{"compound": "amorphous InGaZnO4 (cooled at 270 K/ps)", "system": "Zn atom (bonded to 4 O; to 5 O without the defect; 3.92 Å from the defect) at an O vacancy holding one H (charge -1; as H on metal; the missing O was bonded to 1 In, 1 Ga and 2 Zn; nearest metals Ga at 1.9 Å, In at 2.2 Å, Zn at 2.2 Å, Zn at 2.7 Å and Zn at 3.6 Å)", "method": "LAK on r2SCAN geometries", "remark": "such values missed their lab check; a learned potential made the glass; it may ionize in a larger cell; metals trap two of the electrons, and in HSE06 such forms are almost never as stable as charge +1", "⁶⁷Zn quadrupolar coupling constant C_Q [MHz]": 28.3}
{"compound": "low quartz (SiO2)", "system": "defect pair of a C substitutional on O and a C substitutional on O, charge -1, C1 symmetry, atom: one of the defect's two C, with 1 C and 2 Si as neighbours", "method": "DFT-r2SCAN", "Einstein frequency along the stiffest axis (all other atoms fixed) [cm⁻¹]": 959, "single-atom vibrational frequency along the axis of intermediate stiffness with all other atoms frozen [cm⁻¹]": 845, "Einstein-oscillator wavenumber ν̃_E for one atom vibrating along its axis of smallest force constant in an otherwise rigid lattice [cm⁻¹]": 417}